{"compound": "PbSnO₃", "space_group": "#87", "method": "DFT-r2SCAN", "bulk modulus B0 [GPa]": 47}
{"compound": "CsHgTe", "space_group": "#12", "method": "DFT-r2SCAN", "bulk modulus B0 [GPa]": 11}
{"compound": "Hf₃Ta₂Ge₃", "space_group": "#193", "method": "DFT-PBEsol", "bulk modulus B0 [GPa]": 164}
{"compound": "ZrTi6Sn4", "space_group": "P63/mmc", "method": "r2SCAN+rVV10", "bulk modulus B0 [GPa]": 108}
{"compound": "Gd₇TmGa₈O₂₄", "space_group": "#8", "method": "DFT-r2SCAN", "bulk modulus B0 [GPa]": 198}
{"compound": "Nb", "system": "without spin polarization", "method": "DFT-r2SCAN", "bulk modulus B0 [GPa]": 176, "experiment": "Nb (bcc, Im-3m): bulk modulus = 170 GPa"}
{"compound": "SrPdIn₄", "space_group": "#63", "method": "DFT-r2SCAN", "bulk modulus B0 [GPa]": 56}
{"compound": "Ba₂Zn₅Ge₃", "space_group": "#72", "method": "r2SCAN+rVV10", "bulk modulus B0 [GPa]": 61}
{"compound": "Ba4Ag3In", "space_group": "Pm", "method": "DFT-r2SCAN", "bulk modulus B0 [GPa]": 23}
{"compound": "Li₃Ca₂", "space_group": "#166", "method": "DFT-r2SCAN", "bulk modulus B0 [GPa]": 15}
{"compound": "MgAg₃Al", "space_group": "#14", "method": "DFT-r2SCAN", "bulk modulus B0 [GPa]": 91}
{"compound": "Sr₅Au₂Bi₅", "space_group": "#12", "method": "r2SCAN+rVV10", "bulk modulus B0 [GPa]": 40}
{"compound": "BiCuP₂Se₆", "space_group": "#148", "method": "r2SCAN+rVV10", "bulk modulus B0 [GPa]": 28}
{"compound": "ilmenite-type MgSnO₃", "method": "DFT-r2SCAN", "bulk modulus B0 [GPa]": 160}
{"compound": "Ca3LaPd4", "space_group": "Amm2", "method": "DFT-r2SCAN", "bulk modulus B0 [GPa]": 58}
{"compound": "Sr₂Pt₃In₄", "space_group": "#189", "method": "DFT-r2SCAN", "bulk modulus B0 [GPa]": 79}
{"compound": "Hg4Cd6SnSe12", "space_group": "P-42m", "method": "r2SCAN+rVV10", "bulk modulus B0 [GPa]": 45}
{"compound": "GeMoO2", "space_group": "P-1", "method": "DFT-r2SCAN", "bulk modulus B0 [GPa]": 116}
{"compound": "Hf₂Ga", "space_group": "#140", "method": "DFT-r2SCAN", "bulk modulus B0 [GPa]": 125}
{"compound": "Ni3V2O8", "space_group": "Cmce", "method": "DFT-r2SCAN", "bulk modulus B0 [GPa]": 146, "experiment": "bulk modulus = 139 GPa (kagome staircase, orthorhombic, 298 K, third-order Birch-Murnaghan fit, hydrostatic data up to 7.6 GPa, synchrotron powder XRD)"}
{"compound": "Ru₄Rh₅", "space_group": "#166", "method": "DFT-r2SCAN", "bulk modulus B0 [GPa]": 306}
{"compound": "YFe₅B₂", "space_group": "#71", "method": "DFT-r2SCAN", "bulk modulus B0 [GPa]": 169}
{"compound": "ScNiP", "space_group": "#62", "method": "DFT-r2SCAN", "bulk modulus B0 [GPa]": 158}
{"compound": "X2-Sc2SiO5", "space_group": "C2/c", "method": "r2SCAN+rVV10", "bulk modulus B0 [GPa]": 121}